| crystal | symmetry | case | method | remark | residual resistivity [μΩ cm] | residual resistivity per defect concentration [μΩ cm per % of sites] |
|---|---|---|---|---|---|---|
| hexagonal Si₂Ta | P6₂22, No. 180 | randomly distributed substitutional Ta on Si sites, 12.2 defects per 100 lattice sites, i.e. 18% of the Si sublattice, static lattice, directionally averaged | LDA + Kubo-Greenwood on PBEsol geometries | not checked against measurements | 194 | 16 |